First-principles data

low-density a-InGaZnO4 (ρ = 5.53 g/cm³), In atom (bonded to 5 O at 2.01 to 2.20 Å), undefected host, quenched structure no. 4 by r²SCAN with semicore states (remark: such values missed their lab check, which had only other elements; a learned potential made the glass) -> ¹¹⁵In quadrupolar coupling constant C_Q -135 MHz